First-principles data

With CCSD(T)//ωB97X-D3(BJ), we obtain for the gas-phase ion-pair formation e⁻ + GeMeF3 → GeF3⁻ + CH3⁺ + e⁻ (remark: not checked against measurements) a thermodynamic threshold energy at 0 K of 9.81 eV. With HSE06 on r2SCAN geometries, we obtain for an O atom (bonded to 1 In and 3 Zn; 2.42 Å from the defect) at interstitial H (charge -1; as H on metal; nearest metals In at 1.9 Å, In at 2.0 Å, Zn at 2.2 Å, Ga at 3.2 Å and Zn at 3.3 Å) in low-density non-crystalline InGaZnO4 (mass density 5.53 g/cm³) (remark: such values missed their lab check; a learned potential made the glass; usually not the lowest form at this charge) a C_Q (e²qQ/h) of ¹⁷O of 3.37 MHz. Calculations on a C atom (in C8H8O2Ru; bonded to 2 H and 2 C; one of 2 alike) of reacted tricarbonyl(1,3-cyclohexadiene)ruthenium (split into C8H8O2Ru (on Ru) and CO (on Ru)) on bare Ru(0001) (coverage 0.99 per nm²) with RPBE ΔSCF on r2SCAN+rVV10 geometries (remark: its lab check passed, but had no case like this; other products may be lower; a charge-transfer final state, so the main line may lie higher) yield a C 1s core-level binding energy relative to E_F (calibrated against one experimental peak) of 284.59 eV. With PBE0-D3(BJ)/SMD//B3LYP-D4 with no outer waters, we obtain for the aqueous conversion of [La(H2O)9]³⁺ (tricapped trigonal prismatic, singlet) to [La(H2O)10]³⁺ (bicapped square antiprismatic, singlet) (balancing H2O in the liquid state) (remark: not checked against measurements) a ΔG° at 25 °C of 30.6 kJ mol⁻¹. With DD-PBE0 on HSE06 geometries, we obtain for the (F_O + V_O) complex in alpha-aluminium oxide (R-3c, No. 167) (charge 0, spin 1/2, about C1 symmetry, nucleus: Al with 3 O at 1.87 to 2.05 Å, with the most spin) an e²qQ/h of ²⁷Al of -12.7 MHz and a spin-up minus spin-down electron count in the atom's Voronoi cell of 0.252 electrons. With HSE06 on r2SCAN geometries, we obtain for an O atom (bonded to 1 In and 3 Zn; 3.09 Å from the defect) at an O vacancy (charge 0; the missing O was bonded to 1 In and 3 Zn; nearest metals In at 1.6 Å, Zn at 1.8 Å, Zn at 2.3 Å, Zn at 2.4 Å and Ga at 3.6 Å) in amorphous In-Ga-Zn oxide (In:Ga:Zn = 1:1:2) (remark: such values missed their lab check; a learned potential made the glass) a C_Q (e²qQ/h) of ¹⁷O of 1.97 MHz. Calculations on an intermediate of the gas-phase silylation Ir(acac)(cod) + SiH4 → Ir(SiH3)(cod) + Hacac (singlet, whose only reacting bonds are the old Ir-O and the new Ir-Si; Hacac: acetylacetone (enol), acac: acetylacetonate, cod: 1,5-cyclooctadiene) with PW6B95-D3(BJ)//ωB97X-D3(BJ) (remark: not checked against measurements) yield a ΔH_298 with respect to the isolated reactants of -23.9 kJ mol⁻¹. Calculations on dissociation of adsorbed PF2 into PF* and F* on Si-terminated CoSi2(111) with harmonic transition-state theory on r2SCAN+rVV10//rev-vdW-DF2 (remark: the same calculation in rev-vdW-DF2 missed its lab check on barriers) yield a log10 of the forward rate coefficient in s⁻¹ at 200 °C of 4.4, a log10 of the forward rate coefficient in s⁻¹ at 300 °C of 5.9, a log10 of the forward rate coefficient in s⁻¹ at 400 °C of 7.0 and a base-10 logarithm of the per-site reverse rate constant in s⁻¹ at 300 °C and unit coverages of 0.1. With r²SCAN, we obtain for yttrium- and germanium-doped Pca2_1 Hf0.5Zr0.5O2 with the two dopants on 6.25% and 3.12% of the cation sites respectively and 1.56% of the O sites vacant for charge compensation (fully relaxed, one Zr15Hf14Y2GeO63 special quasirandom structure (SQS), single-domain, x_1 along the long axis and x_3 along P, with P referenced to fluorite) (remark: not checked against measurements) a stiffness matrix element C11 of 319 GPa, a stiffness matrix element C22 of 382 GPa, a stiffness matrix element C33 of 385 GPa, a stiffness matrix element C23 of 127 GPa, a stiffness matrix element C13 of 103 GPa and a stiffness matrix element C12 of 128 GPa. Calculations on dissociation of adsorbed Mo(CO) into Mo* and CO* on Mo(111) with RPBE//rev-vdW-DF2 (remark: this method puts whole depositions too far uphill) yield an energy change of the surface reaction, each species adsorbed on its own of -0.24 eV. Calculations on the (132) face of scandium trialuminide (L12 structure, unreconstructed, vicinal to (111), lowest-energy edge termination in PBEsol at midway chemical potentials, whose least coordinated atom is Sc with 6 neighbours, with 0.33 more Sc atoms per period than the crystal and its terraces would have) with r2SCAN+rVV10 on rescaled PBEsol geometries (remark: not checked against measurements) yield a surface energy per unit area (chemical potentials midway between the pure elements' limits) of 1.76 J/m2. Calculations on the gas-phase ion-pair formation e⁻ + ScH3 → ScH2⁺ + H⁻ + e⁻ with ωB97M-V//ωB97X-D3(BJ) (remark: not checked against measurements; a ground state's spin is unsure) yield a thermodynamic threshold energy at 0 K of 8.92 eV. Calculations on the reaction O-H* + Hf(MeCp)2Me(OMe) → O-Hf(MeCp)2(OMe)* + CH4 (Hf(MeCp)2Me(OMe) = methoxo(methyl)bis(methylcyclopentadienyl)hafnium) on amorphous HfO2 with 6.7 OH per nm² (1.19 nm² cell) with optB88-vdW//r2SCAN+rVV10 (remark: not checked against measurements; one patch of a glass that a learned potential made) yield an energy of the adsorbed products relative to the separated reactants of -2.97 eV, an E(separated products) − E(separated reactants) of -2.59 eV and an E_des of the gaseous product of 0.38 eV. With r2SCAN+rVV10, we obtain for one Bi atom on free-standing monolayer 1H-MoS2 with O in place of one S of the upper face (where it lands from below) (remark: this method missed its lab check) a height relative to the layer mid-plane (negative below) of -4.55 Å. Calculations on the point defect Al_i in Al3Ni5 (Cmmm, No. 65) (cell chosen so that a < b) with r2SCAN + transition-state theory with r2SCAN vibrations (remark: this method missed its lab check on diffusion in compounds; its lowest form is Al on Ni's site plus Ni interstitial; a lower path may exist) yield a log10 of the defect diffusion coefficient along the a axis in cm²/s at 300 °C of -10.4. Calculations on the aqueous equilibrium [Pt(NH3)2(H2O)2]²⁺ ⇌ [Pt(NH3)2(OH)(H2O)]⁺ + H⁺ with r2SCAN-D4/SMD//B3LYP-D4 with no outer waters and a literature proton hydration energy (remark: the same calculation in ωB97M-V/SMD missed its lab check; the method's mean absolute error on like measurements is 4.0 log units) yield a dissociation constant (pKa, 25 °C) of 1.8.